crystal  case  functional  remark  minimum bond distance r_min(Zn–O) [Å]  Zn-O bond length (max) [Å]  substrate–adsorbate bond distance d(Zn–N) [Å]
hydroxyl-terminated wurtzite ZnO(0001) with bridging OH at a surface density of 5.6 nm⁻²  surface Zn atom (bonded to 3 O, and to N of the adsorbate; 1.1 Å below the adsorbate-free surface's top heavy atom; one of 2 alike) beside the adsorbed product of the step O-H* + ZrCp(NMe2)3 → O-Zr(C5H5)(NMe2)2* + HNMe2, coverage 0.92 per nm²  r²SCAN+rVV10  the slab has an unscreened polarization field; the product may have lower forms  1.97  2.02  2.06